Simulation summary

RhSi (Pnma), P on Si's site near Si on Rh's site | DFT (r2SCAN) | P offset from the closest perfect-lattice Si site: 0.05 Å